Calculated properties

PET-OMat-S (machine-learned potential) predicts that NiCu$_{2}$SiO$_{4}$ (P2/m, #10) has a Voigt–Reuss–Hill shear modulus of 70.05 GPa, a Young's modulus (Voigt–Reuss–Hill average) of 184.7 GPa, a Voigt-Reuss-Hill Poisson ratio ν$_{VRH}$ of 0.318, a v$_{L}$ (polycrystal) of 6.857 km/s, a transverse elastic wave velocity in the polycrystal of 3.541 km/s and a θ$_{D}$^el of 542.0 K.